Computed values

When Sb substituting for Sn in In7Sn2 [P-31m] (1 in 6) is calculated with GGA-PBEsol, the substitution energy is 0.20 eV.